Computed values

crystal; case; theory; result
first intermediate in the aqueous cleavage of the In-O bond of In(OH)2(H2O)-OSn(OH)3 (a cluster model of an oxide of In, Ga, Zn or Sn, such as IGZO or ITO) by H2O2 (keeping its O-O bond); "3 further explicit waters, etchant at 1 mol/L, a path on which the metal first binds the new group; at this point: with the bond whole and a new group other than water on the metal"; ωB97M-V/SMD//B3LYP-D4; "Wiberg bond order (WBO) of the indium–oxygen bond to the leaving group 0.35; intrinsic atomic orbital (IAO) charge on the In center 1.58 e; q_IAO(leaving O) -0.87 e"
In(OH)2(H2O)–OZn(OH)(H2O)2 molecule in water; before any attack on the bond shown by the dash, its lowest tautomer has a proton moved; ωB97M-V/SMD//B3LYP-D4; "Wiberg bond order (WBO) of the indium–oxygen bond to the leaving group 0.43; intrinsic atomic orbital (IAO) charge on the In center 1.64 e; q_IAO(leaving O) -1.03 e; ε_HOMO -10.295 eV; E_LUMO (possibly a diffuse state) 0.027 eV"